Q: What does DFT-r2SCAN give for an O atom (bonded to 2 Ga and 1 Zn; 3.54 Å from the defect) at an O vacancy (charge 0; the missing O was bonded to 1 In and 3 Zn; nearest metals Zn at 1.6 Å, Zn at 1.8 Å, In at 1.9 Å, Zn at 2.5 Å and Ga at 3.3 Å) in amorphous InGaZnO4 (remark: not checked against measurements; a learned potential made the glass; with the core hole its sign may differ)?
A: The initial-state ΔBE(O 1s) vs. the O mean in the defect-free film is 0.05 eV and the initial-state chemical shift of the O 1s XPS binding energy from the same atom's defect-free value is -0.03 eV.